Calculated properties

AlBNSb (P-6m2), fixed AlBNAs cell by PBE+D3 => calculated energy band gap 0.00 eV
Ag6ZnSn (Pmm2), at 2.5 GPa by PBEsol+SOC => calculated energy band gap 0.00 eV